crystal & space group & system & theory & remark & result \\
\hline
bromellite (beryllia) & - & F$_{\mathrm{O}}$ defect, net spin 1 μB at charge -2 and 0 μB at charge -3, in a metastable form at charge -3 & HSE06 hybrid DFT & one charge is never the lowest (negative U); such values missed their lab check & relaxation energy (charge -2, from the geometry of charge -3) 1.66 eV; Huang Rhys factor (charge -2, from the geometry of charge -3) 31; effective phonon energy (charge -2, along the -2/-3 configuration coordinate) 45 meV; relaxation energy (charge -3, from the geometry of charge -2) 1.94 eV; Huang Rhys factor (charge -3, from the geometry of charge -2) 33; effective phonon energy (charge -3, along the -2/-3 configuration coordinate) 52 meV \\
non-crystalline Ga-Zn oxide of metal composition Ga:Zn = 5:1 & - & O atom (bonded to 3 Ga and 1 Zn; 3.23 Å from the defect) at interstitial H (charge +1; as a hydroxyl; nearest metals Ga at 2.3 Å, Ga at 2.8 Å, Ga at 2.9 Å, Zn at 2.9 Å and Ga at 3.1 Å) & LAK on r²SCAN geometries & such values missed their lab check; a learned potential made the glass & quadrupole coupling C_Q of ¹⁷O -2.24 MHz \\
non-crystalline In-Zn oxide of metal composition In:Zn = 1:5 & - & Zn atom (bonded to 4 O; 3.67 Å from the defect) at interstitial H (charge -1; as H on metal; nearest metals Zn at 1.7 Å, Zn at 1.7 Å, Zn at 2.6 Å, In at 2.6 Å and In at 3.3 Å) & LAK on r²SCAN geometries & such values missed their lab check; a learned potential made the glass; usually not the lowest form at this charge & quadrupole coupling C_Q of ⁶⁷Zn -22.9 MHz \\
Pd2Si & P-62m & dissolved Ru, rich limits set by the pure elements or spontaneous vacancies, ignoring other compounds & optB86b-vdW on r²SCAN geometries & the same calculation in r2SCAN missed its lab check & equilibrium activation energy of diffusion by Pd vacancies, from its most stable site (Pd-rich) 2.92 eV; equilibrium activation energy of diffusion by Pd vacancies, from its most stable site (Si-rich) 1.91 eV \\
Ge(111) with a monolayer of H (one on each outermost Ge atom) & - & etch step (*Ge)GeF3 + H2O(g) → *GeH + GeF3(OH)(g) (H2O breaking the last Ge-Ge back bond), 1.25 nm² cell & r²SCAN+rVV10 & this method missed its lab check on barriers & activation barrier (from the adsorbed state) 2.18 eV; transition-state energy (relative to the separated reactants) 1.79 eV; reverse barrier (from the adsorbed products) 1.40 eV; overall barrier (largest rise from any state to a later one, desorption included) 2.18 eV \\
Ti adatom on Nb(110) & - & - & RPBE & the same calculation in r2SCAN+rVV10 missed its lab check on barriers; functionals disagree on its spin & hopping diffusion barrier in the easiest direction 0.170 eV \\
near-interfacial As DB backed by one Al and two Ga in the Al$_{2}$O$_{3}$/GaAs(001) heterostructure (As-terminated substrate) & - & 1.0 Å into the GaAs from interface 2, the lower As-terminated (001) face of GaAs against Al2O3, total charge 0, reaction: As-H + H2O → As-OH + H2 & r2SCAN meta-GGA & one path at one site in one model; more than one step, with one saddle converged; only H's modes are counted; not checked against measurements & zero-point correction to the forward barrier (with hydrogen) 0.014 eV; zero-point correction to the forward barrier (with deuterium) 0.010 eV; zero-point correction to the reverse barrier (with hydrogen) 0.050 eV; zero-point correction to the reverse barrier (with deuterium) 0.035 eV; zero-point correction to the reaction energy (with hydrogen) -0.036 eV; zero-point correction to the reaction energy (with deuterium) -0.025 eV \\
parallel bilayer of H-WTe2 on HfS2 midway between AbC AbA and AbC BcB stacking & - & sites lettered from the bottom, anions in capitals, strained to a common lattice & r²SCAN+rVV10 & not checked against measurements; rough, as the gap is nearly or fully closed & energy relative to AbC AbA stacking 16.98 meV per unit cell; interlayer spacing between the facing atomic planes 3.418 Å; electrostatic potential step (vacuum above minus below) 276.7 mV \\
gas-phase protolysis Cu(P(CH3)3)(acac) + HCl → Cu(P(CH3)3)Cl + Hacac & - & Hacac: acetylacetone (enol), acac: acetylacetonate & ωB97X-D3(BJ) & - & reaction entropy at 298 K and 1 bar 17.2 J/(mol K); zero-point contribution to the reaction enthalpy 13.9 kJ/mol \\
interstitial H in the Mo(100) subsurface & - & the most weakly bound atom of an adsorbed layer of 15.1 H atoms/nm² (12 per cell), with the others left on the surface, most stable site up to 2.15 Å deep & rev-vdW-DF2 & - & vibrational frequency of H in the fixed host (lowest of three modes) 1156 cm⁻¹; vibrational frequency of H in the fixed host (middle of three modes) 1418 cm⁻¹; vibrational frequency of H in the fixed host (highest of three modes) 1536 cm⁻¹ \\
substitutionally Al-doped MgZnO$_{2}$ (Pmc21, 12.5% of Zn sites, 2.6×10²¹ cm⁻³) & - & ordered alloy, periodic array of neutral dopants, at the undoped r2SCAN lattice, no spin-orbit coupling & LAK on r²SCAN geometries & not checked against measurements & Fermi level above the conduction band edge 1.531 eV \\
the aqueous cleavage of the Si-Ge bond of Si(OH)2-Ge on an edge of a ten-atom cage cut from silicon and capped with H, as on a (100) face, with Si elsewhere (a cluster model of SiGe) by HF & - & 3 further explicit waters, etchant at 1 mol/L, associative path & ωB97M-V/C-PCM//B3LYP-D4 & this method missed its lab check; the change with temperature is unreliable; ωB97M-V's barriers for Ge and SiGe are far above those from measured etch rates & log10 of the Eyring rate per bond in s⁻¹ (80 °C, 1 mol/L of etchant) 2.0 \\